When rutile MgF2 (at 10 GPa) is calculated with HSE06 hybrid DFT, the computed bandgap is 10.10 eV. In experiments on MgF2 (P42/mnm) at ambient pressure, the band gap is 12.0 eV.

When MgPb (P4/mmm) (+1.2% biaxial strain in the (001) plane) is calculated with SevenNet-0 (machine-learned potential) (remark: doubtful: it relaxed to a cell whose proportions differ from the given one's by over 8%), the V/N is 26.7 Å^3/atom.

When Nb3Sb (Pm-3n) (+1.6% biaxial strain in the (001) plane, other dimensions held) is calculated with DFT (PBEsol), the mean nearest-neighbour distance is 2.714 angstrom, the minimum distance from Nb to its nearest neighbors is 2.617 angstrom and the distance from Nb to its farthest first-shell neighbor is 3.250 angstrom.

We ran DFT (PBE) on Ba2MnVO6 (Pmm2) and found that its electronic DOS in a window of about ±0.2 eV centered on the Fermi energy is 0.198 states/eV per atom, its spin polarization P close to the Fermi level is 14.11 % and its maximum local spin moment is 3.180 μ_B.